Simulation summary

With r2SCAN, we obtain for NiIr2InB (P4/mmm) a bulk modulus B_0 of 230 GPa.
Calculations on TaPdAu (Imm2) with r2SCAN yield a bulk modulus B_0 of 220 GPa.
With r2SCAN+rVV10, we obtain for C20H20I3N4O2Re (P-1) a bulk modulus B_0 of 10 GPa.
With r2SCAN, we obtain for Y2CuN (Cmcm) a bulk modulus B_0 of 99 GPa.
Calculations on Ti2VAuC (P4/mmm) with r2SCAN yield a bulk modulus B_0 of 185 GPa.
Calculations on CaMg2Ga (Cmcm) with r2SCAN yield a bulk modulus B_0 of 40 GPa.
Calculations on CoGaCrO4 (P4122) with r2SCAN+U yield a bulk modulus B_0 of 194 GPa.
With r2SCAN, we obtain for Ca4RhAg (C2/c) a bulk modulus B_0 of 30 GPa.